HSE06 on r2SCAN geometries run on amorphous In-Ga-Zn oxide (In:Ga:Zn = 5:1:6), In atom (bonded to 5 O; to 6 O without the defect; 3.50 Å from the defect) at interstitial H (charge -1; as a hydroxyl; nearest metals In at 2.7 Å, Zn at 2.7 Å, Ga at 2.8 Å, Zn at 2.8 Å and Zn at 3.3 Å) (remark: such values missed their lab check, which had only other elements; a learned potential made the glass; it may ionize in a larger cell; metals trap two of the electrons, and in HSE06 such forms are almost never as stable as charge +1) finished: quadrupole coupling C_Q of ¹¹⁵In = -307 MHz
DFT-r2SCAN run on In-Zn-O in the amorphous phase (In:Zn at. ratio 5:1), In atom (bonded to 6 O; 3.92 Å from the defect) at an O vacancy holding one H (charge +1; as H on metal; the missing O was bonded to 3 In; nearest metals In at 1.9 Å, In at 2.0 Å, In at 2.1 Å, Zn at 3.5 Å and In at 3.5 Å) (remark: such values missed their lab check, which had only other elements; a learned potential made the glass) finished: quadrupole coupling C_Q of ¹¹⁵In = -214 MHz, field-gradient asymmetry η = 0.39
DFT-r2SCAN run on In-Zn-O in the amorphous phase (In:Zn at. ratio 1:1), In atom (bonded to 5 O at 2.06 to 2.33 Å), undefected host, quenched structure no. 7 (remark: such values missed their lab check, which had only other elements; a learned potential made the glass; the sign means little, as η is near 1) finished: quadrupole coupling C_Q of ¹¹⁵In = -165 MHz, field-gradient asymmetry η = 0.92
DFT-r2SCAN run on In-Ga-O in the amorphous phase (In:Ga at. ratio 1:2), In atom (bonded to 6 O; 3.36 Å from the defect) at interstitial H (charge -1; as H on metal; nearest metals In at 1.8 Å, Ga at 1.9 Å, Ga at 2.6 Å, In at 2.7 Å and Ga at 3.2 Å) (remark: such values missed their lab check, which had only other elements; a learned potential made the glass; usually not the lowest form at this charge) finished: quadrupole coupling C_Q of ¹¹⁵In = -236 MHz, field-gradient asymmetry η = 0.83
LAK on r2SCAN geometries run on amorphous In-Zn oxide (In:Zn = 2:1), In atom (bonded to 6 O; 3.85 Å from the defect) at interstitial H (charge -1; as a hydroxyl; nearest metals In at 2.4 Å, In at 2.6 Å, Zn at 2.7 Å, Zn at 2.7 Å and In at 2.8 Å) (remark: such values missed their lab check, which had only other elements; a learned potential made the glass; it may ionize in a larger cell; metals trap two of the electrons, and in HSE06 such forms are almost never as stable as charge +1) finished: quadrupole coupling C_Q of ¹¹⁵In = -177 MHz
DFT-r2SCAN run on In-Ga-O in the amorphous phase (In:Ga at. ratio 1:1), In atom (bonded to 5 O at 2.04 to 2.42 Å), undefected host, quenched structure no. 5 (remark: such values missed their lab check, which had only other elements; a learned potential made the glass) finished: quadrupole coupling C_Q of ¹¹⁵In = -359 MHz, field-gradient asymmetry η = 0.63
HSE06 on r2SCAN geometries run on amorphous In-Ga-Zn oxide (In:Ga:Zn = 2:1:3), In atom (with a share of the trapped electrons; neighbours O at 2.05, 2.20, 2.39 and 2.41 Å; nearest metal In at 2.88 Å; 1.31 Å from the defect) at an O vacancy (charge 0; the missing O was bonded to 2 In and 2 Zn; nearest metals In at 1.3 Å, Zn at 2.1 Å, In at 2.4 Å, Zn at 3.1 Å and Zn at 3.1 Å) (remark: such values missed their lab check, which had only other elements; a learned potential made the glass; the sign means little, as η is near 1) finished: quadrupole coupling C_Q of ¹¹⁵In = -304 MHz, field-gradient asymmetry η = 0.93
HSE06 on r2SCAN geometries run on amorphous 10:1:1 indium-gallium-zinc oxide, In atom (bonded to 6 O; 3.68 Å from the defect) at interstitial H (charge -1; as H on metal; nearest metals In at 1.7 Å, In at 2.0 Å, In at 3.1 Å, In at 3.5 Å and Ga at 3.7 Å) (remark: such values missed their lab check, which had only other elements; a learned potential made the glass; usually not the lowest form at this charge) finished: quadrupole coupling C_Q of ¹¹⁵In = 182 MHz
LAK on r2SCAN geometries run on amorphous 2:3:1 indium-gallium-zinc oxide, In atom (bonded to 5 O; to 6 O without the defect; 2.86 Å from the defect) at an O vacancy with one H 2.9 Å away (charge -1; as H on metal; the missing O was bonded to 2 In and 2 Ga; the metals nearest to the vacant site are Zn at 0.9 Å, In at 2.2 Å, In at 2.4 Å, Ga at 2.6 Å and Zn at 3.4 Å) (remark: such values missed their lab check, which had only other elements; a learned potential made the glass; metals trap two of the electrons, and in HSE06 such forms are almost never as stable as charge +1) finished: quadrupole coupling C_Q of ¹¹⁵In = -155 MHz
DFT-r2SCAN run on amorphous In-Ga oxide (In:Ga = 2:1), In atom (bonded to 5 O at 2.08 to 2.16 Å), defect-free, quenched sample 5 (remark: such values missed their lab check, which had only other elements; a learned potential made the glass) finished: quadrupole coupling C_Q of ¹¹⁵In = -61 MHz, field-gradient asymmetry η = 0.69
DFT-r2SCAN run on amorphous In-Ga oxide (In:Ga = 3:1), In atom (bonded to 7 O at 2.12 to 2.37 Å), defect-free, quenched sample 5 (remark: such values missed their lab check, which had only other elements; a learned potential made the glass) finished: quadrupole coupling C_Q of ¹¹⁵In = 190 MHz, field-gradient asymmetry η = 0.29
DFT-r2SCAN run on amorphous In-Ga-Zn oxide (In:Ga:Zn = 1:3:6), In atom (with a share of the trapped electrons; neighbours O at 2.14, 2.16 and 2.26 Å; nearest metal Zn at 2.56 Å; 3.63 Å from the defect) at interstitial H (charge -1; as a hydroxyl; nearest metals Zn at 2.3 Å, Zn at 2.4 Å, Ga at 2.6 Å, Zn at 2.6 Å and In at 3.0 Å) (remark: such values missed their lab check, which had only other elements; a learned potential made the glass; metals trap two of the electrons, and in HSE06 such forms are almost never as stable as charge +1; includes a lasting rearrangement of the glass) finished: quadrupole coupling C_Q of ¹¹⁵In = 386 MHz, field-gradient asymmetry η = 0.81
DFT-r2SCAN run on amorphous 3:1:1 indium-gallium-zinc oxide, In atom (bonded to 5 O at 2.03 to 2.27 Å), undefected host, quenched structure no. 5 (remark: such values missed their lab check, which had only other elements; a learned potential made the glass) finished: quadrupole coupling C_Q of ¹¹⁵In = -216 MHz, field-gradient asymmetry η = 0.66
LAK on r2SCAN geometries run on In-Ga-O in the amorphous phase (In:Ga at. ratio 1:5), In atom (bonded to 5 O; 3.88 Å from the defect) at interstitial H (charge -1; as H on metal; nearest metals Ga at 1.5 Å, Ga at 2.6 Å, Ga at 2.7 Å, In at 2.8 Å and Ga at 3.1 Å) (remark: such values missed their lab check, which had only other elements; a learned potential made the glass; usually not the lowest form at this charge; includes a lasting rearrangement of the glass) finished: quadrupole coupling C_Q of ¹¹⁵In = 129 MHz
HSE06 on r2SCAN geometries run on amorphous In2O3, In atom (bonded to 6 O; to 7 O without the defect; 2.32 Å from the defect) at an O vacancy (charge +2; the missing O was bonded to 4 In; nearest metals In at 2.1 Å, In at 2.3 Å, In at 2.6 Å, In at 2.7 Å and In at 3.3 Å) (remark: such values missed their lab check, which had only other elements; a learned potential made the glass) finished: quadrupole coupling C_Q of ¹¹⁵In = 129 MHz
LAK on r2SCAN geometries run on amorphous 5:1:3 indium-gallium-zinc oxide, In atom (with a share of the trapped electrons; neighbours O at 2.16, 2.17 and 2.57 Å; H at 1.74 Å; nearest metal In at 2.76 Å; 1.53 Å from the defect) at an O vacancy with one H 2.4 Å away (charge -1; as H on metal; the missing O was bonded to 2 In, 1 Ga and 1 Zn; the metals nearest to the vacant site are In at 1.5 Å, In at 1.8 Å, Zn at 2.6 Å, Ga at 2.9 Å and Zn at 3.7 Å) (remark: such values missed their lab check, which had only other elements; a learned potential made the glass; it may ionize in a larger cell; metals trap two of the electrons, and in HSE06 such forms are almost never as stable as charge +1) finished: quadrupole coupling C_Q of ¹¹⁵In = -387 MHz, field-gradient asymmetry η = 0.62
LAK on r2SCAN geometries run on In-Zn-O in the amorphous phase (In:Zn at. ratio 1:2), In atom (bonded to 5 O; to 6 O without the defect; 3.77 Å from the defect) at interstitial H (charge -1; as a hydroxyl; nearest metals Zn at 2.2 Å, Zn at 2.4 Å, Zn at 2.5 Å, In at 2.7 Å and In at 2.7 Å) (remark: such values missed their lab check, which had only other elements; a learned potential made the glass; metals trap two of the electrons, and in HSE06 such forms are almost never as stable as charge +1; includes a lasting rearrangement of the glass) finished: quadrupole coupling C_Q of ¹¹⁵In = 196 MHz
HSE06 on r2SCAN geometries run on amorphous 2:1:1 indium-gallium-zinc oxide, In atom (bonded to 5 O and 1 H; to 6 O without the defect; 1.97 Å from the defect) at an O vacancy holding one H (charge +1; as H on metal; the missing O was bonded to 1 In, 2 Ga and 1 Zn; nearest metals Ga at 1.8 Å, Zn at 1.8 Å, In at 2.2 Å, Ga at 2.9 Å and In at 3.7 Å) (remark: such values missed their lab check, which had only other elements; a learned potential made the glass) finished: quadrupole coupling C_Q of ¹¹⁵In = 233 MHz
HSE06 on r2SCAN geometries run on amorphous 3:2:1 indium-gallium-zinc oxide, In atom (bonded to 5 O at 2.06 to 2.32 Å) (the lower in coupling of 2 such), undefected host, quenched structure no. 7 (remark: such values missed their lab check, which had only other elements; a learned potential made the glass) finished: quadrupole coupling C_Q of ¹¹⁵In = -364 MHz
LAK on r2SCAN geometries run on amorphous In-Ga-Zn oxide (In:Ga:Zn = 4:1:1), In atom (bonded to 6 O; 3.80 Å from the defect) at an O vacancy with one H 2.9 Å away (charge -1; as H on metal; the missing O was bonded to 3 In and 1 Zn; the metals nearest to the vacant site are In at 1.9 Å, In at 2.1 Å, Zn at 2.2 Å, In at 2.2 Å and In at 3.6 Å) (remark: such values missed their lab check, which had only other elements; a learned potential made the glass; it may ionize in a larger cell; metals trap two of the electrons, and in HSE06 such forms are almost never as stable as charge +1) finished: quadrupole coupling C_Q of ¹¹⁵In = 358 MHz
LAK on r2SCAN geometries run on amorphous 2:1:2 indium-gallium-zinc oxide, In atom (bonded to 5 O; 2.59 Å from the defect) at interstitial H (charge -1; as a hydroxyl; nearest metals In at 2.6 Å, In at 2.6 Å, Zn at 2.8 Å, In at 2.9 Å and Zn at 3.1 Å) (remark: such values missed their lab check, which had only other elements; a learned potential made the glass; it may ionize in a larger cell; metals trap two of the electrons, and in HSE06 such forms are almost never as stable as charge +1) finished: quadrupole coupling C_Q of ¹¹⁵In = -240 MHz
HSE06 on r2SCAN geometries run on amorphous 1:3:2 indium-gallium-zinc oxide, In atom (with a share of the trapped electrons; neighbours O at 2.15, 2.20, 2.31 and 2.61 Å; nearest metal In at 2.87 Å; 5.34 Å from the defect) at interstitial H (charge -1; as a hydroxyl; nearest metals Ga at 2.4 Å, Zn at 2.5 Å, In at 2.6 Å, Zn at 2.8 Å and Zn at 2.8 Å) (remark: such values missed their lab check, which had only other elements; a learned potential made the glass; metals trap two of the electrons, and in HSE06 such forms are almost never as stable as charge +1) finished: quadrupole coupling C_Q of ¹¹⁵In = -429 MHz, field-gradient asymmetry η = 0.45
HSE06 on r2SCAN geometries run on amorphous 4:2:3 indium-gallium-zinc oxide, In atom (bonded to 5 O; 2.78 Å from the defect) at an O vacancy with one H 2.7 Å away (charge -1; as H on metal; the missing O was bonded to 1 In, 1 Ga and 1 Zn; the metals nearest to the vacant site are Zn at 1.8 Å, In at 1.8 Å, In at 2.8 Å, In at 2.9 Å and Ga at 3.1 Å) (remark: such values missed their lab check, which had only other elements; a learned potential made the glass; metals trap two of the electrons, and in HSE06 such forms are almost never as stable as charge +1) finished: quadrupole coupling C_Q of ¹¹⁵In = 371 MHz